[PBEsol] Sm-Re-Al compound Sm₄Re₃Al₅ [C222₁, No. 20]: heat of formation = -0.33 eV/atom
[r²SCAN] lanthanum aluminum rhodium oxide (La₂AlRhO₆) [P2₁/m, No. 11]: heat of formation = -2.98 eV/atom
[r²SCAN] iron boride (Fe₃B₄) [Immm, No. 71]: heat of formation = -0.15 eV/atom
[r²SCAN] C8 Mg1 O8 Zr12 [R3̄m, No. 166]: heat of formation = -2.02 eV/atom
[r²SCAN] Zr-Nb-Ga compound ZrNbGa₄ [C2/m, No. 12]: heat of formation = -0.48 eV/atom
[r2SCAN+U] calcium cobalt chromium oxide (Ca₁₀CoCr₉O₄₀) [I4̄m2, No. 119]: heat of formation = -2.34 eV/atom
[r²SCAN] Ni-Ga compound Ni₂Ga₃ [P3̄m1, No. 164]: heat of formation = -0.36 eV/atom
[r²SCAN] zirconium oxide (ZrO₂) [Pnma, No. 62]: heat of formation = -3.60 eV/atom [measured: ZrO2 (phase not stated): formation enthalpy = -1097 kJ/mol (298 K)]
[r²SCAN] ordered Ba₀.₅Sr₁.₅InO₃Cl [P2₁, No. 4]: heat of formation = -2.58 eV/atom
[r2SCAN+rVV10] Rb2Ag2PdTe3 [P21/m]: heat of formation = -0.60 eV/atom
[r²SCAN] actinium indium nitride (AcInN₂) [Pnma, No. 62]: heat of formation = -0.73 eV/atom
[r2SCAN+U] samarium manganese scandium oxide (Sm₂MnScO₆) [P1̄, No. 2]: heat of formation = -3.44 eV/atom
[r²SCAN] BaCaTiO4 [P21/c]: heat of formation = -3.30 eV/atom
[r²SCAN] Ge1 Li2 Mg1 S4 [I4̄, No. 82]: heat of formation = -1.20 eV/atom
[r2SCAN+rVV10] tin tantalum sulfide (SnTaS₃) [P1, No. 1]: heat of formation = -0.92 eV/atom
[r²SCAN] titanium tantalum nickel telluride (Ti₃Ta₄Ni₁₉Te₂) [P4̄m2, No. 115]: heat of formation = -0.37 eV/atom
[r2SCAN+rVV10] barium silver gallium selenide (Ba₄AgGa₅Se₁₂) [P4̄, No. 81]: heat of formation = -1.35 eV/atom
[HSE06] CaLa5Si12ON21 [P1]: heat of formation = -1.46 eV/atom
[r²SCAN] niobium iridium boride (Nb₃IrB₄) [Pmmm, No. 47]: heat of formation = -0.74 eV/atom
[r²SCAN] F6 Ge1 Sr1 [R3̄, No. 148]: heat of formation = -3.28 eV/atom
[r2SCAN+rVV10] Pd-Cd compound Pd₂Cd₃ [Immm, No. 71]: heat of formation = -0.38 eV/atom
[HSE06] Mg38GeO40 [P2/m]: heat of formation = -2.75 eV/atom
[r²SCAN] Bi1 Ce3 Ge4 O16 [C2, No. 5]: heat of formation = -2.39 eV/atom
[r²SCAN] Rh-Cu-Be compound Rh₅Cu₃Be₈ [Pm3̄m, No. 221]: heat of formation = -0.53 eV/atom